First-principles data

At the ωB97X-D3(BJ) level, the transition state of the gas-phase protolysis RuO(OH)2F2 + H2O → RuO(OH)3F + HF (singlet path) shows an interatomic distance R(H-F) of the incipient bond of 1.22 angstrom and a Mayer bond order of the incipient H···F bond of 0.41. At the ωB97X-D3(BJ) level, the gas-phase reaction MoF6 + HBr → MoBrF5 + HF shows a r(H–F) for the bond formed in the second product of 0.93 angstrom and a MBO(H–F) for the new bond in the second product of 0.97.